- cubic SrRuO$_{3}$ (space group Pm$\bar{3}$m, No. 221): SCAN net spin moment 0.4 μB/atom [measured: SrRuO3 (orthorhombic perovskite, Pnma): saturation moment per atom 0.28 μB]
- Co$_{2}$NiCu (space group R3m, No. 160), (10$\bar{1}$0) plane strained biaxially by +2.4%: AM05 net spin moment 0.9 μB/atom
- VS$_{2}$, freestanding sheet, ε$_{biax}$ = +1.2% in plane: DFT-PBEsol (remark: doubtful) net spin moment 0.0 μB/atom
- BiFe2AlO6 (space group R3): SCAN net spin moment 0.0 μB/atom
- tetrataenite (NiFe), (100) plane strained biaxially by -1.5%: DFT-PBEsol net spin moment 1.6 μB/atom [measured: unstrained Fe0.5Ni0.5 (alloy, Fm-3m): saturation moment per atom 1.56 μB (single crystal, 300 K, disordered, volume magnetization)]
- BaCoSO (space group Cmcm): DFT-PBE net spin moment 0.7 μB/atom
- PdCoNi$_{6}$ (space group R$\bar{3}$m, No. 166), under 10 GPa pressure: vdW-DF-C09 net spin moment 0.7 μB/atom
- Sr2HfRuO6 (space group P4/mmm): DFT-PBE net spin moment 0.2 μB/atom
- RbMnTe$_{2}$ (space group I$\bar{4}$m2, No. 119), (100) plane strained biaxially by +3%: SCAN net spin moment 1.0 μB/atom
- Fe$_{4}$CoPd$_{5}$ (space group P4/mmm, No. 123): DFT (r2SCAN) net spin moment 1.6 μB/atom
- Fe$_{7}$IrMnNi$_{5}$ (space group P4mm, No. 99): DFT-PBEsol (remark: doubtful) net spin moment 1.2 μB/atom
- MnCoPtNi (space group Pmmm, No. 47), (001) plane strained biaxially by +3%: vdW-DF2 net spin moment 1.6 μB/atom
- NiAg (space group P$\bar{6}$m2, No. 187): DFT (LDA) (remark: doubtful) net spin moment 0.1 μB/atom
- MnS (space group P6$_{3}$/mmc, No. 194), under 5 GPa pressure: DFT (r2SCAN) net spin moment 0.0 μB/atom
- Re2Pt2SnSb (space group R3m), on the lattice of Mn2Pt2SnSb: SCAN net spin moment 0.4 μB/atom
- L12 MnNi3 (space group Pm-3m): DFT-PBEsol net spin moment 1.1 μB/atom [measured: saturation moment per atom 1.02 μB (Cu3Au type (L1_2))]
- Mn2TlO4 (space group Pnma): PBE+U net spin moment 1.0 μB/atom
- GdYTe2 (space group P-6m2), +2.4% biaxial strain in the (11-20) plane: DFT-PBEsol net spin moment 2.1 μB/atom
- Co$_{3}$Mn$_{2}$S$_{2}$ (space group R$\bar{3}$m, No. 166), (0001) plane strained biaxially by -3%: DFT-PBEsol net spin moment 1.0 μB/atom
- CoZnTe$_{2}$ (space group P$\bar{4}$m2, No. 115): BLYP net spin moment 0.0 μB/atom
- trigonal ReMo2WS8 (space group No. 156), biaxially strained by +1.2% in the (0001) plane: PBE+D3(BJ) net spin moment 0.0 μB/atom
- NiSnCl6 (space group R3): r2SCAN0 net spin moment 0.2 μB/atom
- Mn$_{2}$HgTe$_{3}$ (space group I$\bar{4}$m2, No. 119), magnetic ordering: ferromagnetic: HSEsol net spin moment 1.7 μB/atom
- MnZrO$_{3}$ (space group R3c, No. 161): DFT (LDA) net spin moment 0.0 μB/atom